Ti5Hf2C2N5 in P-1, no. 2, neutral vacant nitrogen site (Va_N) (next to 3 Hf and 3 Ti), supercell size: 28 atoms, reference: pure elements by r²SCAN+SOC (remark: doubtful: it includes the strain energy of another functional's geometry) => defect formation enthalpy ΔH_f 3.28 eV